Computed values

| Formula | System | Method | Remark | Ionisation energy (from the bulk band edge, mean of both faces) [eV] |
|---|---|---|---|---|
| m-HfO2 (-111) slab in vacuum (P21/c, 2 cation layers) | 4 H2O adsorbed on each surface per 44 Å² cell | r2SCAN+rVV10 | the same calculation in HSE06 missed its lab check; some molecules are loosely bound and turn easily; sensitive to the arrangement of H; the k-mesh can miss a band edge | 5.36 |